DFT results

Compound & Space group & System & Method & Result \\
\hline
Zr$_8$Si & I4/mmm & - & HSE06 & calculated energy gap 0.00 eV \\
CaScSe$_2$ & P4/mmm & - & PBEsol & Θ$_D$ (elastic) 365.7 K \\
(010)-oriented strontium metatantalate surface & C2/m & 3.9 Å slab & PBEsol & electron affinity χ 3.74 eV \\
ScSiTe$_3$ & P-31m & two-dimensional structure, 2 ML & r²SCAN+D3(BJ) & ionization potential (IP) 5.62 eV \\